Calculated properties

crystal & space group & system & theory & result \\
\hline
HfZrW$_{2}$Ag$_{2}$ & No. 74 & - & PBEsol & E$_{f}$ -0.04 eV per atom \\
Sc$_{3}$SiC & No. 221 & tin-on-silicon substitution (Sn$_\text{Si}$), 1 out of 7 & PET-OMat-S (machine-learned potential) & ΔE$_{sub}$ -0.52 eV \\